Calculated properties

| Formula | Space group | System | Theory | Remark | Result |
|---|---|---|---|---|---|
| gas-phase dissociative electron attachment e⁻ + SiF3(NHtBu) → SiF2(NHtBu)⁻ + F | - | - | ωB97M-V//ωB97X-D3(BJ) | not checked against measurements | 0 K thermochemical limit for the reaction 5.20 eV |
| AlOs | Pm-3m | Fuchs–Sondheimer p = 0, no grain-boundary scattering, averaged over orientations | r2SCAN + a Boltzmann size-effect model | not checked against measurements; its bulk resistivity comes from a calculation that missed its lab check | square-wire resistivity at 295 K and 5 nm linewidth 17.8 micro-ohm cm; square-wire resistivity at 295 K and 10 nm linewidth 12.0 micro-ohm cm; square-wire resistivity at 295 K and 20 nm linewidth 9.09 micro-ohm cm; square-wire resistivity at 295 K and 50 nm linewidth 7.43 micro-ohm cm |
| β-Si3N4(0001) with 6.0 OH and 6.0 NH per nm², after replacing 0.7 OH per nm² by Cl | - | 1.50 nm² cell | r2SCAN+rVV10 | the starting surface has a lower form | vacuum level shift relative to the unmodified surface, referenced to the electrostatic potential deep in the slab -0.05 eV |
| InGaZnO4 in the amorphous phase | - | In atom (bonded to 6 O; 2.59 Å from the defect) at interstitial H (charge +1; as a hydroxyl; nearest metals Ga at 2.3 Å, In at 2.6 Å, Ga at 2.6 Å, Zn at 2.7 Å and Ga at 2.9 Å) | HSE06 on r2SCAN geometries | such values missed their lab check, which had only other elements; a learned potential made the glass | C_Q (e²qQ/h) of ¹¹⁵In 180 MHz |
| SiH2I2(ads) → SiHI2(ads) + H(ads) on Si-terminated PtSi(011) (axes b < a < c) | - | - | harmonic transition-state theory on optB88-vdW//rev-vdW-DF2 | the same calculation in rev-vdW-DF2 missed its lab check on barriers; the barrier may be too low, as DFT didn't follow the whole path | log10 of the rate constant of the forward reaction in s⁻¹ at 200 °C 8.6; log10 of the rate constant of the forward reaction in s⁻¹ at 300 °C 9.3; log10 of the rate constant of the forward reaction in s⁻¹ at 400 °C 9.8; lg(k_rev/s⁻¹) at 300 °C, site-normalised, unit coverages -1.9; reactive sticking coefficient at 300 °C (log10) -2.0 |
| Ti-site-substituted CaTiO3 in the perovskite structure (1 Hf per 8 f.u.) | - | fully relaxed, space group P1 | r2SCAN+rVV10 | not checked against measurements | largest O displacement magnitude u_max from ideal positions 0.54 Å |
| wurtzite ZnO with Al on 12.5% of the cation sites and compensating vacancies on 6.25% of the cation sites | - | stress-free, one quasi-random Zn39Al6O48 cell | LDA | not checked against measurements | lattice parameter a 3.171 Å; c-axis lattice parameter 5.100 Å |
| a-InGaZnO (In:Ga:Zn = 4:1:1) | - | 12 Zn atoms, defect-free quenched configuration #4 | LAK on r2SCAN geometries | such values missed their lab check; a learned potential made the glass | ⁶⁷Zn C_Q magnitude averaged over all sites 22.3 MHz; ⁶⁷Zn QCC C_Q (mean magnitude over the 6 atoms with oxygen coordination number 4) 24.1 MHz; ⁶⁷Zn QCC C_Q (mean magnitude over the 6 atoms with oxygen coordination number 5) 20.4 MHz |